First-principles data

Compound & Space group & Case & Functional & Remark & Result \\
\hline
tantalum nitride (Ta$_4$N$_5$) & I4/m, #87 & Ru atom occupying a N lattice site, most stable of the symmetry-inequivalent sites, chemical-potential limits from the pure elements or the onset of spontaneous vacancies, other compounds neglected & RPBE on r2SCAN geometries & not checked against measurements & defect formation energy of dissolved Ru, Ta-rich chemical potentials, bulk Ru reference 1.89 eV; defect formation energy of dissolved Ru, N-rich chemical potentials, bulk Ru reference 3.30 eV \\
niobium subnitride & P$\bar{3}$1m, #162 & Ge atom occupying a Nb lattice site, chemical-potential range limited by precipitation of the pure elements or by vacancies forming spontaneously, without other compounds as competing phases & DFT (r2SCAN) & not checked against measurements & defect formation energy of dissolved Ge, Nb-rich chemical potentials, bulk Ge reference 3.12 eV; defect formation energy of dissolved Ge, N-rich chemical potentials, bulk Ge reference 1.54 eV \\
additional aluminum atom in the amorphous GeSe$_2$ matrix & - & charge state q = +3, electron chemical potential at midgap, average over the cells' most stable sites & DD-PBE0 on r2SCAN geometries & not checked against measurements; a learned potential made the glass; the guest binds to a flaw of the glass in some cells & E$_{sol}$ (ref. free Al atom) -2.97 eV \\
tungsten interstitial in amorphous hydrogenated silicon, 10 at.% hydrogen & - & charge state q = +2, electron chemical potential at midgap, average over the cells' most stable sites & DFT (r2SCAN) & not checked against measurements; a learned potential made the glass; charge or spin leaves the guest in some cells; an electronic state is unsure & solution energy relative to bulk W 1.13 eV; E$_{sol}$ (ref. free W atom) -6.80 eV \\
iridium monosilicide & Pnma, #62 & Fe atom occupying a Si lattice site & optB86b-vdW on r2SCAN geometries & not checked against measurements & solution energy of Fe relative to bulk Fe and bulk Si 2.52 eV \\
titanium carbosilicide & P6$_3$/mmc, #194 & Pt atom occupying a Si lattice site & optB86b-vdW on r2SCAN geometries & not checked against measurements & solution energy of Pt relative to bulk Pt and bulk Si 0.22 eV \\
PtAl2 & Fm-3m & Rh on Al's site & PBEsol on r2SCAN geometries & not checked against measurements & solution energy of Rh relative to bulk Rh and bulk Al 1.37 eV \\
titanium aluminum carbide (Ti$_2$AlC) & P6$_3$/mmc, #194 & Na atom occupying an Al lattice site & RPBE on r2SCAN geometries & not checked against measurements; a structure wasn't relaxed in its final electronic state & solution energy of Na relative to bulk Na and bulk Al 2.77 eV \\
titanium monosilicide & Pnma, #62 & Ag atom occupying a Si lattice site & RPBE on r2SCAN geometries & not checked against measurements & solution energy of Ag relative to bulk Ag and bulk Si 2.39 eV \\
moly disilicide & I4/mmm, #139 & Zr atom occupying a Si lattice site & PBEsol on r2SCAN geometries & not checked against measurements; may not be converged with the cell's size & solution energy of Zr relative to bulk Zr and bulk Si 2.20 eV \\
Mo3Si & Pm-3n & Ru on Si's site, rich limits set by the pure elements or spontaneous vacancies, ignoring other compounds & optB86b-vdW on r2SCAN geometries & not checked against measurements & defect formation energy of dissolved Ru, Mo-rich chemical potentials, bulk Ru reference 0.49 eV; defect formation energy of dissolved Ru, Si-rich chemical potentials, bulk Ru reference 1.72 eV \\
NiSi2 & Fm-3m & Y on Ni's site, rich limits set by the pure elements or spontaneous vacancies, ignoring other compounds & DFT (r2SCAN) & not checked against measurements & defect formation energy of dissolved Y, Ni-rich chemical potentials, bulk Y reference 4.32 eV; defect formation energy of dissolved Y, Si-rich chemical potentials, bulk Y reference 3.98 eV \\
TiC & Fm-3m & interstitial Ga & DFT (r2SCAN) & not checked against measurements; it pushes an atom of C off its site & solution energy of Ga relative to bulk Ga 6.28 eV \\
additional titanium atom in the amorphous Al$_2$O$_3$ matrix & - & charge state q = +3, electron chemical potential at midgap, average over the cells' most stable sites & PBEsol on r2SCAN geometries & not checked against measurements; a learned potential made the glass & solution energy relative to bulk Ti -1.35 eV; E$_{sol}$ (ref. free Ti atom) -7.18 eV \\
interstitial Sc solute atom in hydrogen-containing amorphous silicon nitride (SiN:H, 20% H) & - & charge state q = +3, electron chemical potential at midgap, average over the cells' most stable sites & DFT (r2SCAN) & not checked against measurements; the glass is a bond-switching model & solution energy relative to bulk Sc 0.96 eV; E$_{sol}$ (ref. free Sc atom) -3.05 eV \\
additional molybdenum atom in the amorphous MgAl$_2$O$_4$ matrix & - & charge state q = +4, electron chemical potential at midgap, average over the cells' most stable sites & PBEsol on r2SCAN geometries & not checked against measurements; a learned potential made the glass & solution energy relative to bulk Mo 3.38 eV; E$_{sol}$ (ref. free Mo atom) -3.74 eV \\
molybdenum monophosphide & P$\bar{6}$m2, #187 & Ag atom occupying a P lattice site, chemical-potential range limited by precipitation of the pure elements or by vacancies forming spontaneously, without other compounds as competing phases & RPBE on r2SCAN geometries & not checked against measurements & defect formation energy of dissolved Ag, Mo-rich chemical potentials, bulk Ag reference 2.61 eV; defect formation energy of dissolved Ag, P-rich chemical potentials, bulk Ag reference 3.87 eV \\
molybdenum mononitride & Pnma, #62 & Pt atom occupying a N lattice site, chemical-potential range limited by precipitation of the pure elements or by vacancies forming spontaneously, without other compounds as competing phases & RPBE on r2SCAN geometries & not checked against measurements; the perfect host can distort, which makes this less sure & defect formation energy of dissolved Pt, Mo-rich chemical potentials, bulk Pt reference 4.65 eV; defect formation energy of dissolved Pt, N-rich chemical potentials, bulk Pt reference 5.09 eV \\
zirconium disilicide & Cmcm, #63 & Ru atom occupying a Si lattice site, lowest-energy inequivalent site & optB86b-vdW on r2SCAN geometries & not checked against measurements & solution energy of Ru relative to bulk Ru and bulk Si 0.77 eV \\
NbN & P-6m2 & interstitial Zn & PBEsol on r2SCAN geometries & not checked against measurements & solution energy of Zn relative to bulk Zn 8.28 eV \\
silicon-rich hydrogenated amorphous silicon nitride (SiN:H) with 13% H (modelled as Si52N56H16) & - & one He atom, at one cell's lowest site, centred 2.52 Å from the nearest atom of the undisturbed glass, closest contact He to H 2.56 Å & PBE0-D3(BJ) on r2SCAN+rVV10 geometries & not checked against measurements; the glass is a bond-switching model & E$_{sol}$ (vs. free gas, < 0 if bound) -0.03 eV \\
Ta & Im-3m & Ir on Ta's site & RPBE on r2SCAN geometries & not checked against measurements & solution energy of Ir relative to bulk Ir -1.80 eV \\
niobium disilicide & P6$_2$22, #180 & Fe atom occupying a Nb lattice site & PBEsol on r2SCAN geometries & not checked against measurements & solution energy of Fe relative to bulk Fe and bulk Nb 1.78 eV \\
NbB2 & P6/mmm & Cl trapped at a vacancy of Nb, Cl next to 10 B and 2 Nb, including the vacancy's formation, Cl taken from Cl2 gas, removed Nb referred to the pure element & PBEsol on rescaled r2SCAN geometries & not checked against measurements; the real crystal is probably full of vacancies, unlike this ideal one & dissolution energy neglecting zero-point vibrations 7.39 eV; energy of dissolution (r2SCAN ZPVE included) 7.43 eV \\
dinickel silicide & Pnma, #62 & Sn atom occupying a Si lattice site, chemical-potential range limited by precipitation of the pure elements or by vacancies forming spontaneously, without other compounds as competing phases & DFT (r2SCAN) & not checked against measurements & defect formation energy of dissolved Sn, Ni-rich chemical potentials, bulk Sn reference 0.24 eV; defect formation energy of dissolved Sn, Si-rich chemical potentials, bulk Sn reference 1.82 eV \\
hafnium(III) nitride & Fm$\bar{3}$m, #225 & Be atom occupying a N lattice site & RPBE on r2SCAN geometries & not checked against measurements & solution energy of Be relative to bulk Be and N$_2$ 3.65 eV \\
zirconium(III) nitride & Fm$\bar{3}$m, #225 & In atom occupying a N lattice site & optB86b-vdW on r2SCAN geometries & not checked against measurements & solution energy of In relative to bulk In and N$_2$ 10.28 eV \\
nickel monosilicide & Pnma, #62 & Sb atom occupying a Si lattice site & DFT (r2SCAN) & not checked against measurements & solution energy of Sb relative to bulk Sb and bulk Si 1.70 eV \\
rhodium monosilicide & Pnma, #62 & Ta atom occupying a Si lattice site & PBEsol on r2SCAN geometries & not checked against measurements & solution energy of Ta relative to bulk Ta and bulk Si 2.45 eV \\
wolfram & Pm$\bar{3}$n, #223 & Ni substitutional, lowest-energy inequivalent site & PBEsol on r2SCAN geometries & not checked against measurements & solution energy of Ni relative to bulk Ni 0.47 eV \\
Os-Al compound OsAl & Pm$\bar{3}$m, #221 & Zn atom occupying an Al lattice site & PBEsol on r2SCAN geometries & not checked against measurements & solution energy of Zn relative to bulk Zn and bulk Al 1.67 eV \\
additional molybdenum atom in the amorphous Ta$_3$N$_5$ matrix & - & charge state q = +6, electron chemical potential at midgap, average over the cells' most stable sites & PBEsol on r2SCAN geometries & not checked against measurements; a learned potential made the glass & solution energy relative to bulk Mo -2.90 eV; E$_{sol}$ (ref. free Mo atom) -10.02 eV \\